Simulation summary

- Ba3Mo2O9 (R-3c, No. 167), temperature: 900, bands: hse06, carriers: electrons, doping: 19: strained cells' levels (r²SCAN, without spin-orbit coupling) electron deformation potential 1.2 eV
- RhNbO4 (I41md): a calculation of effective masses (r²SCAN on HSE06's structure, without spin-orbit coupling) energy separation between the CBM and the opposite-spin conduction band edge 0.00 eV, CB to CB+1 separation ΔE at the CBM k-point 0.72 eV, minimum VB1–VB2 splitting over states near the VBM 0.49 eV, hole effective mass in the lightest direction 1.36 m_e, hole effective mass in the heaviest direction 1.56 m_e, abs(Ev↑ − Ev↓) 0.00 eV